Simulation summary

Calculations on the (100) surface of ordered Rb₀.₅Li₀.₅Cl (Cmcm) (10.2 Å thick film) with DFT (LDA) (remark: doubtful: it includes the strain energy of another functional's geometry) yield a γ_surf of 0.41 J/m^2.

With DFT (LDA), we obtain for the (11-20) surface of NiAs-type AlP (P63/mmc) (5.4 Å film) a γ_surf of 1.28 J/m^2.

With DFT (r2SCAN), we obtain for the (112̄0) surface of potassium chromite (P6₃/mmc) (4.6 Å thick film) (remark: not the ground state) a γ_surf of 1.35 J/m^2.

With PBEsol+D3, we obtain for the (112̄0) surface of strontium indium aluminum germanide SrInAlGe₂ (P3m1) (6.5 Å thick film) (remark: doubtful: it includes the strain energy of another functional's geometry) a γ_surf of 0.91 J/m^2.

Calculations on the (001) surface of Pd₆CuGa₅ intermetallic (P2/m) (6.1 Å thick film) with hybrid DFT (HSE06) (remark: doubtful: it includes the strain energy of another functional's geometry) yield a γ_surf of 1.06 J/m^2.

With hybrid DFT (HSE06), we obtain for the (010) surface of barium calcium sulfide Ba₂CaS₃ (Immm) (12.3 Å thick film) a γ_surf of 0.31 J/m^2.

With PET-OMAD-S (machine-learned potential), we obtain for the (100) surface of Ca₃RhCu intermetallic (Pmmn) (12.6 Å thick film) a γ_surf of 0.81 J/m^2.

With DFT (r2SCAN), we obtain for the (101̄0) surface of MgZn2-type KNa₂ (6.3 Å thick film) a γ_surf of 0.17 J/m^2.